Computed values

Hf2TaGeO8 (space group #25), external pressure of 6 GPa
functional: DFT (PBEsol)
a: 3.489 Å
lattice parameter b: 3.486 Å
lattice constant c: 10.20 Å
theoretical density: 9.887 g/cm³
mean nearest-neighbor separation: 2.000 Å
minimum distance from O to its nearest neighbors: 1.936 Å

Pb2ZrTiO6 (space group #107)
functional: PBEsol+U
calculated band-gap energy: 2.3 eV